Computed values

Within HSE06, In3Al3SbP2As3 (space group P31m) (remark: doubtful: it includes the strain energy of another functional's geometry) is found to have an E_mix (ref. InAlPAs and InAlSbAs, both P3m1) of -8.103 meV per atom.